Simulation summary

DFT (LDA) gives Mg2ZrSiO6 [R3, rhombohedral] (remark: doubtful: it includes the strain energy of another functional's geometry) an enthalpy of formation of -3.25 eV per atom.
DFT (LDA) predicts that Mg3PtAg2 [P4/mmm] (remark: doubtful: it includes the strain energy of another functional's geometry) has an enthalpy of formation of -0.45 eV per atom.
DFT-PBEsol predicts that TiFeN [P4/nmm] has an enthalpy of formation of -1.20 eV per atom.
LDA (VWN) predicts that Cu2SbSn [Cmmm, orthorhombic] has a density of states within about 0.2 eV of the Fermi energy of 0.391 states/eV per atom and a mean carrier speed at the Fermi energy of 10.19 10⁵ m/s.